Relaxed structures from a DFT study of these cases:
- the reaction CuCl2* + TMEDA(g) → CuCl2(TMEDA)* (TMEDA = tetramethylethylenediamine) at a top Cu atom (originally bonded to 3 O) on bare CuO(111)
- the reaction CuCl2(TMEDA)* + 2 H* (on O) → Cu vacancy holding 2 H + CuCl2(TMEDA)(g) (TMEDA = tetramethylethylenediamine) at a top Cu atom (originally bonded to 3 O) on bare CuO(111)
- the reaction Cu* + 2 HCl(g) + TMEDA(g) → Cu vacancy holding 2 H + CuCl2(TMEDA)(g) (TMEDA = tetramethylethylenediamine) at a top Cu atom (originally bonded to 3 O) on bare CuO(111)
- the etch reaction CuO(s) + 2 HCl(g) + TMEDA(g) → CuCl2(TMEDA)(g) + H2O(g) (TMEDA = tetramethylethylenediamine) of bulk CuO (P21/c)
- a top Cu atom (originally bonded to 3 O) carrying 2 Cl (the surface has 2 H on its O atoms) on bare CuO(111)
- a top Cu atom (originally bonded to 3 O) carrying 2 Cl and 1 TMEDA (the surface has 2 H on its O atoms; TMEDA = tetramethylethylenediamine) on bare CuO(111)

They can include metastable forms and reference structures, such as a clean host or a free molecule. Learned potentials proposed many of the starting structures, and made any amorphous part.

A slab (C6Cl2Cu64H18N2O64, net moment 2 μB), relaxed in r2SCAN+rVV10 with the first 32 atoms held:
156
Lattice="11.4928 0 0 -4.6043 12.0532 0 0 0 27.5" pbc="T T F"
O -0.957 4.084 6
O 1.908 4.104 6.036
O 4.789 4.084 6
O 7.654 4.104 6.036
O -3.258 10.11 6.002
O -0.391 10.13 6.024
O 2.489 10.11 6.002
O 5.355 10.13 6.024
Cu 0.477 5.282 6.406
Cu 3.379 5.284 6.414
Cu 6.224 5.282 6.406
Cu 9.125 5.284 6.414
Cu -1.823 11.306 6.404
Cu 1.077 11.31 6.412
Cu 3.924 11.306 6.404
Cu 6.823 11.31 6.412
Cu 1.653 2.388 6.542
Cu 4.533 2.367 6.522
Cu 7.399 2.388 6.542
Cu 10.28 2.367 6.522
Cu -0.644 8.418 6.542
Cu 2.236 8.392 6.523
Cu 5.103 8.418 6.542
Cu 7.982 8.392 6.523
O 1.373 0.529 6.86
O 4.236 0.52 6.859
O 7.12 0.529 6.86
O 9.982 0.52 6.859
O 1.934 6.548 6.859
O 7.68 6.548 6.859
O -0.93 6.558 6.861
O 4.816 6.558 6.861
O 4.577 2.58 8.431
O 10.325 2.589 8.44
O 2.289 8.608 8.443
O 8.034 8.609 8.443
O 7.431 2.549 8.469
O 1.677 2.564 8.467
O -0.613 8.587 8.47
O 5.139 8.591 8.465
Cu 1.387 0.717 8.83
Cu 4.258 0.734 8.796
Cu 7.14 0.695 8.831
Cu 10.009 0.749 8.812
Cu -0.884 6.748 8.833
Cu 4.858 6.749 8.828
Cu 1.992 6.781 8.825
Cu 7.727 6.774 8.819
Cu 0.268 3.795 8.893
Cu 3.118 3.772 8.861
Cu 6.016 3.785 8.879
Cu 8.864 3.768 8.872
Cu -2.027 9.812 8.901
Cu 0.823 9.782 8.89
Cu 3.726 9.801 8.915
Cu 6.572 9.794 8.879
O 4.559 4.951 9.33
O -1.19 4.956 9.37
O 1.704 4.98 9.36
O 7.449 4.967 9.354
O 2.263 10.941 9.406
O -3.484 10.97 9.378
O -0.591 10.971 9.404
O 5.155 10.99 9.366
O 4.263 1.033 10.695
O 7.16 1.012 10.746
O 10.013 1.016 10.744
O 1.406 1.041 10.753
O 2.056 7.043 10.785
O 7.78 7.019 10.767
O -0.796 7.075 10.772
O 4.929 7.054 10.751
Cu -0.054 2.2 11.213
Cu 2.853 2.233 11.195
Cu 5.7 2.206 11.153
Cu 8.592 2.206 11.229
Cu -2.282 8.202 11.24
Cu 1.73 5.229 11.293
Cu 4.599 5.232 11.258
Cu 7.475 5.199 11.294
Cu -1.136 5.267 11.289
Cu 0.657 8.235 11.29
Cu 3.496 8.223 11.304
Cu 6.363 8.236 11.263
Cu -3.449 11.293 11.304
Cu -0.562 11.317 11.336
Cu 2.28 11.268 11.317
Cu 5.172 11.261 11.303
O 4.291 3.395 11.61
O 10.025 3.425 11.649
O 1.384 3.402 11.67
O 7.137 3.368 11.665
O 7.816 9.433 11.666
O -0.824 9.444 11.801
O 2.075 9.417 11.836
O 4.932 9.435 11.753
H -0.868 9.385 12.777
O 4.622 5.439 13.202
O 2.2 11.59 13.235
O 5.164 11.571 13.216
O -0.517 11.756 13.162
O -1.123 5.445 13.264
O 7.498 5.425 13.251
O 1.753 5.456 13.261
O -3.445 11.494 13.266
Cu 1.469 3.599 13.59
Cu 7.098 3.606 13.636
Cu 10.062 3.589 13.574
Cu 6.071 6.701 13.623
Cu 7.748 9.629 13.575
Cu -0.256 0.724 13.723
Cu 8.331 0.729 13.721
Cu 2.622 0.774 13.696
Cu 5.468 0.801 13.707
Cu 4.398 3.623 13.654
Cu 3.227 6.697 13.661
Cu 8.917 6.674 13.724
Cu 1.835 9.723 13.734
Cu 4.797 9.718 13.685
Cu 0.346 6.653 13.769
O 4.648 7.873 13.941
O 9.801 1.904 14.143
O -1.089 7.887 14.059
O 7.519 7.896 14.105
O 1.195 1.909 14.169
O 6.893 1.882 14.198
O 4.126 1.934 14.263
O 1.816 7.84 14.375
H -1.014 8.435 14.853
H 2.873 5.394 15.526
Cl 0.511 10.139 15.593
Cl 4.062 10.147 15.799
H 4.7 7.006 15.863
Cu 2.062 8.492 16.215
H 1.435 5.486 16.557
C 2.526 5.515 16.553
C 4.469 6.881 16.921
H 2.918 4.678 17.143
N 3.002 6.799 17.094
H 4.939 5.974 17.322
H 4.857 7.76 17.43
H 1.43 11.157 17.872
H -0.251 9.518 18.041
N 1.797 9.121 18.227
H 3.118 10.756 18.193
H 0.121 7.827 18.373
C 2.667 6.859 18.531
C 2.09 10.543 18.479
C 0.397 8.854 18.606
H 1.667 6.441 18.664
H 3.719 8.697 18.888
C 2.717 8.286 19.017
H 3.36 6.23 19.104
H 1.939 10.77 19.542
H 0.256 9.029 19.68
H 2.467 8.34 20.085
